DFT results

| Crystal | Symmetry | Case | Theory | Remark | net magnetic moment μ [μB/atom] |
|---|---|---|---|---|---|
| HfV2TiO8 | Cmm2 | fixed HfNb2TiO8 cell | PW91 | - | 0.2 |
| ZrMn6Sn6 | P6/mmm | - | DFT-PBEsol | - | 1.0 |
| KFe2As2 | I4/mmm | - | rev-vdW-DF2 | - | 0.3 |
| Li2MnCoAs2 | P-4m2 | (001) in-plane biaxial strain of -1.2% | DFT-PBE | doubtful | 0.3 |